NiTiGeSi in Pmn2₁, No. 31 | PBEsol | density ρ 6.407 g/cc | ⟨dNN⟩ 2.409 Å | lattice parameter a 3.838 Å | unit-cell edge length b 5.561 Å | unit-cell edge length c 5.033 Å | mean distance between the titanium site and the 10 closest atoms 2.726 Å
NbVLi₂O₆ in R3̄, No. 148 | PBE | density ρ 4.173 g/cc | ⟨dNN⟩ 1.924 Å | lattice parameter a 5.139 Å | unit-cell edge length c 13.24 Å | mean distance between the vanadium site and the 6 closest atoms 1.887 Å
Au5Pd3Sn8 in P-3m1 | PBEsol | density ρ 11.01 g/cc | ⟨dNN⟩ 2.760 Å | lattice parameter a 4.192 Å | unit-cell edge length c 22.34 Å | mean distance between the palladium site and the 8 closest atoms 2.750 Å
Hg₄SSe₂Te in P3m1, No. 156 | PBEsol | density ρ 7.891 g/cc | ⟨dNN⟩ 2.650 Å | lattice parameter a 4.362 Å | unit-cell edge length c 28.60 Å | mean distance between the mercury site and the 4 closest atoms 2.678 Å
Au₂NbZr in Amm2, No. 38 | r²SCAN | density ρ 12.93 g/cc | ⟨dNN⟩ 2.851 Å | lattice parameter a 4.605 Å | unit-cell edge length b 2.877 Å | unit-cell edge length c 11.21 Å | mean distance between the gold site and the 11 closest atoms 2.907 Å
ordered Mg₀.₂₅Hg₀.₂₅Zn₀.₅ in Fm3̄m, No. 225 | PBEsol | density ρ 8.416 g/cc | ⟨dNN⟩ 2.835 Å | lattice parameter a 6.547 Å | mean distance between the mercury site and the 8 closest atoms 2.835 Å
Ga₂B₃N₃As₂ in Cm, No. 8 | PBE | density ρ 5.357 g/cc | ⟨dNN⟩ 1.749 Å | lattice parameter a 10.03 Å | unit-cell edge length b 3.223 Å | unit-cell edge length c 7.747 Å | angle between the a and c axes of the conventional cell 115.8 deg
GaVCSn in P3m1, No. 156 | PBE | density ρ 5.932 g/cc | ⟨dNN⟩ 2.102 Å | lattice parameter a 3.320 Å | unit-cell edge length c 7.372 Å | mean distance between the tin site and the 4 closest atoms 2.878 Å
Ti₄CaSe₈ in R3̄m, No. 166 | PBE | density ρ 4.520 g/cc | ⟨dNN⟩ 2.592 Å | lattice parameter a 7.181 Å | unit-cell edge length c 21.31 Å | mean distance between the selenium site and the 3 closest atoms 2.583 Å
ScY2AlO6 in P-6m2 | PBE | density ρ 4.454 g/cc | ⟨dNN⟩ 2.026 Å | lattice parameter a 3.542 Å | unit-cell edge length c 11.87 Å | mean distance between the yttrium site and the 6 closest atoms 2.287 Å
Cs2TaNbO6 in Pmm2 | PBE | density ρ 5.668 g/cc | ⟨dNN⟩ 2.130 Å | lattice parameter a 3.857 Å | unit-cell edge length b 7.713 Å | unit-cell edge length c 6.260 Å | mean distance between the cesium site and the 12 closest atoms 3.371 Å
AuNb in P4/nmm, No. 129 | r²SCAN (remark: doubtful) | density ρ 13.54 g/cc
Zn₂CdMgS₄ in P3m1, No. 156, ordered P3m1 structure with 10% unlike-atom pairs | r²SCAN | density ρ 3.779 g/cc | ⟨dNN⟩ 2.389 Å | lattice parameter a 3.934 Å | unit-cell edge length c 25.95 Å
GaSc₅N₆ in P4/mmm, No. 123 | PBEsol | density ρ 4.782 g/cc | ⟨dNN⟩ 2.186 Å | lattice parameter a 3.146 Å | unit-cell edge length c 13.28 Å | mean distance between the gallium site and the 6 closest atoms 2.200 Å
TiMoS5 in Pmn21, at 3 GPa | PBEsol | density ρ 3.611 g/cc | ⟨dNN⟩ 2.202 Å | shortest S–X distance (X in the first shell) 2.064 Å | first-shell S bond distance (max.) 2.393 Å | ΔV/V0 -12.58 %
YbCs₃F₆ in Fm3̄m, No. 225 | PBE | density ρ 4.530 g/cc | lattice parameter a 10.02 Å
Mo₃TiN₄ in P2/m, No. 10 | PBE | density ρ 8.157 g/cc | ⟨dNN⟩ 2.157 Å | lattice parameter a 4.944 Å | unit-cell edge length b 2.862 Å | unit-cell edge length c 5.637 Å | angle between the a and c axes of the conventional cell 90.12 deg
CdP₄ in P4₁2₁2, No. 92 | r²SCAN | density ρ 3.805 g/cc | ⟨dNN⟩ 2.279 Å | lattice parameter a 5.216 Å | unit-cell edge length c 15.16 Å | mean distance between the cadmium site and the 6 closest atoms 2.783 Å; vs expt.: CdP4 (monoclinic, P21/c): density 3.9 g/cm³
In7GaPSb7 in Cm | PBEsol | density ρ 5.610 g/cc | ⟨dNN⟩ 2.709 Å | lattice parameter a 29.54 Å | unit-cell edge length b 4.517 Å | unit-cell edge length c 7.825 Å | angle between the a and c axes of the conventional cell 95.09 deg
ZrSiC₂ in P4̄m2, No. 115 | PBEsol | density ρ 4.535 g/cc | ⟨dNN⟩ 1.995 Å | lattice parameter a 3.293 Å | unit-cell edge length c 4.841 Å | mean distance between the zirconium site and the 4 closest atoms 2.157 Å
MoZr₃Ta₂C₆ in P3m1, No. 156 | PBEsol | density ρ 9.578 g/cc | ⟨dNN⟩ 2.244 Å | lattice parameter a 3.204 Å | unit-cell edge length c 15.68 Å | mean distance between the zirconium site and the 6 closest atoms 2.308 Å
SnMgSSe in R3m, No. 160 | PBEsol | density ρ 4.755 g/cc | ⟨dNN⟩ 2.741 Å | lattice parameter a 3.955 Å | unit-cell edge length c 19.65 Å | mean distance between the tin site and the 6 closest atoms 2.924 Å
cubic perovskite NbSrO₃ in Pm3̄m, No. 221, -0.5% isotropic strain within the (001) plane | PBE | density ρ 5.702 g/cc | ⟨dNN⟩ 2.191 Å | shortest Sr–X distance (X in the first shell) 2.858 Å | first-shell Sr bond distance (max.) 2.870 Å | strain along the (001) plane normal 0.322 %
AlIn₂N₂Sb in Pm, No. 6 | PBEsol | density ρ 5.954 g/cc | ⟨dNN⟩ 2.145 Å | lattice parameter a 7.882 Å | unit-cell edge length b 3.281 Å | unit-cell edge length c 9.041 Å | angle between the a and c axes of the conventional cell 104.2 deg
ordered In₀.₄Ga₀.₆As in R3m, No. 160 | PBEsol | density ρ 5.422 g/cc | ⟨dNN⟩ 2.497 Å | lattice parameter a 4.125 Å | unit-cell edge length c 50.72 Å | mean distance between the arsenic site and the 4 closest atoms 2.531 Å
Ti₃Ca₂BaO₉ in Cmmm, No. 65 | r²SCAN | density ρ 4.693 g/cc | ⟨dNN⟩ 2.093 Å | lattice parameter a 5.537 Å | unit-cell edge length b 16.54 Å | unit-cell edge length c 3.904 Å | mean distance between the calcium site and the 12 closest atoms 2.740 Å
AlGa₂Sb₃ in Cm, No. 8 | PBEsol | density ρ 5.106 g/cc | ⟨dNN⟩ 2.649 Å | lattice parameter a 22.45 Å | unit-cell edge length b 4.326 Å | unit-cell edge length c 7.123 Å | angle between the a and c axes of the conventional cell 90.00 deg
Mo₃NbS₇Se in P3m1, No. 156 | PBE+D3(BJ) | density ρ 5.302 g/cc | ⟨dNN⟩ 2.426 Å | lattice parameter a 3.202 Å | unit-cell edge length c 24.13 Å | mean distance between the niobium site and the 6 closest atoms 2.444 Å
TaTiSi₂ in Pmmm, No. 47 | LDA | density ρ 8.117 g/cc | ⟨dNN⟩ 2.565 Å | lattice parameter a 3.516 Å | unit-cell edge length b 3.737 Å | unit-cell edge length c 4.438 Å | mean distance between the tantalum site and the 12 closest atoms 2.766 Å
Ni₂GdGe₂ in I4/mmm, No. 139 | PBE | density ρ 8.440 g/cc | ⟨dNN⟩ 2.526 Å | lattice parameter a 4.098 Å | unit-cell edge length c 9.839 Å | mean distance between the gadolinium site and the 16 closest atoms 3.184 Å; vs expt.: a = 4.063, c = 9.783 Å (CeAl2Ga2 type)
TlAs in Pm-3m | PBEsol | density ρ 10.02 g/cc | ⟨dNN⟩ 3.110 Å | lattice parameter a 3.591 Å | mean distance between the arsenic site and the 8 closest atoms 3.110 Å
Mo in Im3̄m, No. 229 | r²SCAN | density ρ 10.15 g/cc | ⟨dNN⟩ 2.732 Å | lattice parameter a 3.155 Å | minimum pair distance r_min around Mo sites 2.732 Å; vs expt.: density 10.2 g/cm³ (bcc, 298 K), a = 3.15 Å